First-principles data

crystal & space group & case & theory & lattice parameter along the a axis [angstrom] & unit-cell edge length c [angstrom] & ρ$_{calc}$ [g/cm3] & mean nearest-neighbour distance [angstrom] & avg. NN distance at the Ni site (12 neighbors) [angstrom] \\
\hline
Ag$_{2}$GeNi & P3m1 & at 5 GPa & DFT-PBE & 2.900 & 8.416 & 9.404 & 2.558 & 2.714 \\